Calculated properties

α-cristobalite SiO2(101) with 4.9 single silanols per nm², band of the umbrella of CH3 bonded to Si (2 modes per cell) at the reacting site after the step O-H* + SiMe3(NEt2) → O-SiMe2(NEt2)* + CH4, 1.6 nm² cell by r2SCAN+rVV10 (remark: not checked against measurements; the product may have lower forms) → infrared intensity (per cell, field normal to the surface) 16 km/mol